[scalar-relativistic ωB97M-V] neutral Te atom interacting with a neutral Hg atom in vacuum, classical trajectories on the repulsive branch of the lowest potential curve found, at the stated c.m. energy (remark: not checked against measurements): diffusion cross-section Q⁽¹⁾ at E = 100 eV = 5.86 Å², diffusion cross-section Q⁽¹⁾ at E = 300 eV = 3.91 Å², diffusion cross-section Q⁽¹⁾ at E = 1000 eV = 2.29 Å², diffusion cross-section Q⁽¹⁾ at E = 3000 eV = 1.28 Å²
[scalar-relativistic PBE0] neutral Rb atom interacting with a neutral Os atom in vacuum, classical trajectories on the repulsive branch of the lowest potential curve found, at the stated c.m. energy (remark: not checked against measurements): diffusion cross-section Q⁽¹⁾ at E = 100 eV = 4.98 Å², diffusion cross-section Q⁽¹⁾ at E = 300 eV = 3.26 Å², diffusion cross-section Q⁽¹⁾ at E = 1000 eV = 1.86 Å², diffusion cross-section Q⁽¹⁾ at E = 3000 eV = 1.03 Å²